We ran r2SCAN on a Cl-on-C substitution (site 1 of 2) in ditungsten carbide (P-31m) (1 out of 9) and found that its substitutional energy is 5.89 eV.
When GaIn5AsSb5 (Cm) is calculated with PBE+D3, the formation energy is -0.13 eV per atom.
We ran AM05 on a (010)-oriented zirconium titanate surface (P2_1/m) (t_film = 3.8 Å) and found that its conduction band minimum below the vacuum level is 3.35 eV.
We ran r2SCAN+rVV10 on a (100)-oriented titanium monosilicide surface (Cmmm) (t_film = 5.4 Å) (remark: doubtful: it includes the strain energy of another functional's geometry) and found that its E_surf is 1.85 J/m2.
When a P-on-N substitution (site 1 of 3) in Ti7HfN4 (Amm2) (1 out of 8) is calculated with PBEsol, the density of states N(E) averaged over approximately EF ± 0.4 eV is 0.514 states/eV per atom.
We ran vdW-DF2 on a sheet of δ-GaSe (P63mc) (4 layers) (remark: doubtful) and found that its conduction band minimum below the vacuum level is 4.34 eV. Measurements on GaSe (phase not stated) find an electron affinity of 3.35 eV.
We ran PBEsol on a (001)-oriented nickel surface (t_film = 6.9 Å) and found that its average nearest-neighbor distance is 2.407 Å, its vertical distance between the film's topmost and bottommost nuclei is 5.099 Å and its separation of the closest pair of atoms is 2.407 Å.
When a (110)-oriented Ni2GeSi surface (Pmm2) (t_film = 6.9 Å) is calculated with r2SCAN (remark: doubtful: it includes the strain energy of another functional's geometry), the E_surf is 0.92 J/m2.